Computed values

compound, space group, theory, theoretical minimum vertical gap between the valence and conduction bands [eV]
GaRu2P, "P2_1, no. 4", HSE06, 0.59